Calculated properties

| formula | method | remark | 0 K thermochemical threshold energy [eV] |
|---|---|---|---|
| gas-phase dissociative electron attachment e⁻ + NbF4(NEtMe) → NbF4⁻ + NEtMe | PBE0-D3(BJ)//ωB97X-D3(BJ) | not checked against measurements | 1.60 |